DFT results

an optimally tuned hybrid with spin-orbit coupling predicts that AuTeI [P2<sub>1</sub>/c] (on the r2SCAN+rVV10 structure) has a computed electronic band gap of 1.34 eV. Experiment gives AuTeI (P21/c) an optical gap of 0.9 eV (approximate value, spectral reflectance).
LDA predicts that Cs2Hg3I8 [Cm] has a computed electronic band gap of 1.49 eV.
PBEsol with ACBN0's U's predicts that FeSi-type OsSi (on the r2SCAN structure) (remark: with no U on a p shell) has a computed electronic band gap of 0.37 eV. Experiment gives it a band gap of 0.34 eV (cubic).
evGW0 predicts that TlBiTe<sub>2</sub> [R-3m] (on the r2SCAN+rVV10 structure) has a computed electronic band gap of 0.80 eV.
r²SCAN+D3 predicts that LiCa3OsO6 [R-3c] has a computed electronic band gap of 1.45 eV.
vdW-DF3-opt2 predicts that LiCrGe2O6 [P21/c] has a computed electronic band gap of 1.78 eV.
r²SCAN predicts that Sr<sub>2</sub>YbNbO<sub>6</sub> [P2<sub>1</sub>/c] has a computed electronic band gap of 1.04 eV.
HSE06 with spin-orbit coupling predicts that Pb4(BO3)2(SO4) [P21/c] (on the r2SCAN structure) has a computed electronic band gap of 3.95 eV. As measured, it has a band gap of 4.03 eV (monoclinic).
G0W0@r²SCAN, plus r²SCAN's shift by spin-orbit coupling gives Cs<sub>2</sub>Hg<sub>6</sub>S<sub>7</sub> [P4<sub>2</sub>nm] (on the r2SCAN+rVV10 structure) a computed electronic band gap of 1.72 eV. When it is measured, the band gap is 1.63 eV (tetragonal).
SCAN gives Tl<sub>2</sub>CeP<sub>2</sub>S<sub>7</sub> [P2<sub>1</sub>/c] a computed electronic band gap of 0.82 eV.
HLE17 gives RbPb<sub>2</sub>Cl<sub>5</sub> [P2<sub>1</sub>/c] (on the r2SCAN+rVV10 structure) a computed electronic band gap of 4.52 eV. When it is measured, the band gap is 4.83 eV (monoclinic).
optB86b-vdW gives ZnAs<sub>2</sub> [P2<sub>1</sub>/c] a computed electronic band gap of 0.24 eV. In the lab, it shows a band gap of 0.92 eV.